Simulation summary

MS-B86bl predicts that Li4Al3GaSe8 (I-4m2) (remark: doubtful: it includes the strain energy of another functional's geometry) has a mixing energy relative to LiGaSe2 and LiAlSe2 in the P-4m2 structure of 0.399 meV per atom.